Simulation summary

Calculations on a neutral B vacancy in Ba3(BO3)As in P6_3/mmc (under boron-rich conditions) with DFT (r2SCAN) yield a formation energy of 8.9 eV.

With r²SCAN+rVV10, we obtain for a neutral In vacancy in In3Te2Se2 in C2/m (under indium-rich conditions) a formation energy of 0.7 eV.

With DFT (r2SCAN), we obtain for a neutral N vacancy in Ca2Eu2In2N in I41/amd (N-rich) a formation energy of 2.8 eV.

With r²SCAN+rVV10, we obtain for a neutral Ti vacancy in PbTi2O5 in Pmmn (under titanium-rich conditions) a formation energy of 12.0 eV.

With DFT (r2SCAN), we obtain for a neutral Ti vacancy in Ti5Si in R32 (Ti-rich) a formation energy of 2.0 eV.

Calculations on a neutral O vacancy in KPbVO4 in Pnma (under oxygen-rich conditions) with DFT (PBEsol) yield a formation energy of 4.7 eV.

With DFT (r2SCAN), we obtain for a neutral S vacancy in AgAlSnS4 in I-4 (S-rich) a formation energy of 2.1 eV.

With DFT (r2SCAN), we obtain for a neutral C vacancy in Sm2Mo2C3 in C2/m (under carbon-rich conditions) a formation energy of 1.6 eV.

With DFT (r2SCAN), we obtain for a neutral Ba vacancy in BaSr2(PO4)2 in R-3m (under barium-rich conditions) a formation energy of 11.3 eV.

With DFT (r2SCAN), we obtain for a neutral O vacancy in Ca6HfO8 in Fm-3m (O-rich) a formation energy of 7.2 eV.

With DFT (r2SCAN), we obtain for a neutral Te vacancy in Sc4GeTe3 in Cmmm (Te-rich) a formation energy of 3.8 eV.

With DFT (r2SCAN), we obtain for a neutral Ta vacancy in beta-tantalum oxide nitride in P2_1/c (under tantalum-rich conditions) a formation energy of 11.2 eV.

Calculations on a neutral Te vacancy in InSbTe4 in C2/m (Te-rich) with r²SCAN+rVV10 yield a formation energy of 0.4 eV.

Calculations on a neutral Ga vacancy in LaGaTe2 in R-3m (under gallium-rich conditions) with r²SCAN+rVV10 yield a formation energy of 0.0 eV.

With r²SCAN+rVV10, we obtain for a neutral As vacancy in osarsite (OsAsS) (under arsenic-rich conditions) a formation energy of 4.2 eV.

With DFT (r2SCAN), we obtain for a neutral S vacancy in CdZn4S5 in Cmc2_1 (under sulfur-rich conditions) a formation energy of 3.1 eV.

Calculations on a neutral O vacancy in MgZn2O3 in Imm2 (under oxygen-rich conditions) with hybrid DFT (HSE06) yield a formation energy of 4.5 eV.

With r²SCAN+rVV10, we obtain for a neutral Ag vacancy in AgSbTe in C2/m (under silver-rich conditions) a formation energy of 0.3 eV.

Calculations on a neutral Ni vacancy in Ni4TiGeO8 in F-43m (Ni-rich) with r²SCAN+U yield a formation energy of 5.0 eV.

Calculations on a neutral Zn vacancy in ZnHf4N3 in P6_3/mmc (under zinc-rich conditions) with DFT (r2SCAN) yield a formation energy of 2.4 eV.

Calculations on a neutral Se vacancy in RbHgSbSe3 in P2_1/c (under selenium-rich conditions) with r²SCAN+rVV10 yield a formation energy of 1.4 eV.

With r²SCAN+U, we obtain for a neutral O vacancy in Ca3Ru2O7 in Cmc21 (O-rich) a formation energy of 3.6 eV.

Calculations on a neutral S vacancy in Cu2Al2Te3S in C2 (under sulfur-rich conditions) with DFT (r2SCAN) yield a formation energy of 3.6 eV.

With DFT (r2SCAN), we obtain for a neutral Sb vacancy in PdInSb in F-43m (under antimony-rich conditions) a formation energy of 0.9 eV.